Computed values

We ran DFT-LDA on WO3 in P4/nmm (-0.75% biaxial strain in the (001) plane) (remark: doubtful) and found that its hole effective mass (harmonic mean over directions) is 1.660 m_e.

We ran DFT-LDA on Ag3In4 in I4/mmm (-1.5% biaxial strain in the (001) plane) and found that its out-of-plane strain normal to (001) is 1.702 %.

When NaNbSeS in P-6m2 is calculated with PET-OMAD-S+D3(BJ) (machine-learned potential), the ΔEf is -1.25 eV atom⁻¹.

We ran GGA-PBE on In5GaAs6 in Cm and found that its cell volume per atom is 28.5 Å³ per atom.

We ran GGA-PBE on CO8Si2Sn in C2 (remark: without LO-TO splitting) and found that its maximum zone-center phonon frequency (no LO-TO splitting) is 1140 cm^-1.

When Co2NiRu3 in P-3m1 is calculated with vdW-DF-cx, the net magnetic moment μ is 0.50 Bohr magnetons per atom.

We ran GGA-PBEsol on AlFe3GeMo3 in Pm (+2.4% biaxial strain in the (010) plane, other dimensions held) and found that its DOS within ~0.2 eV of EF is 0.742 states/eV per atom, its DOS spin polarization near EF is -6.47 % and its largest local magnetic moment (spin contribution) is 2.285 Bohr magnetons.

When δ-tungsten carbide is calculated with GGA-PBEsol (remark: without LO-TO splitting), the maximum zone-center phonon frequency (no LO-TO splitting) is 623 cm^-1.

When Sn3S2Se4 in C2/m (C2/m order with 56% unlike pairs) is calculated with r2SCAN+rVV10, the calculated Eg (direct) is 1.080 eV.

When ClTeZn in P21/m is calculated with DFT-LDA (remark: doubtful: it includes the strain energy of another functional's geometry), the ΔEf is -0.66 eV atom⁻¹.

When MoPt2Si3 in Pmc21 (-1% biaxial strain in the (001) plane) is calculated with GGA-PBEsol, the largest Mo–ligand distance in the first coordination shell is 2.927 Å and the out-of-plane strain normal to (001) is 0.697 %.

When diamond-cubic germanium in Fd-3m is calculated with GFN1-xTB (tight binding), the polycrystalline shear modulus in the Voigt-Reuss-Hill approximation is 32.58 GPa, the VRH Young's modulus is 84.51 GPa, the stiffness matrix element C11 is 103.7 GPa, the stiffness matrix element C12 is 52.20 GPa, the stiffness matrix element C44 is 38.12 GPa and the Hill-averaged Poisson ratio is 0.297. Experimentally, it has a shear modulus of 55 GPa (polycrystal, 298 K), a Young's modulus of 138 GPa, a C11 of 129 GPa (cubic, single crystal, 298 K), a C12 of 48.3 GPa (single crystal, 298 K), a C44 of 67 GPa (diamond, single crystal) and a Poisson's ratio of 0.28.